Calculated properties

At the HISS level, an O vacancy with added 2 H near the interface of amorphous HfO2 on amorphous SiO2 (2.0 Å into the amorphous HfO2 from interface 1) (remark: one site in one model; the defect moves or rebonds away from this site; a lower structure may be missing; not checked against measurements) shows a ΔE_pass relative to H2 molecules, E_F at mid-gap of a-HfO2 (negative = exothermic) of -0.17 eV.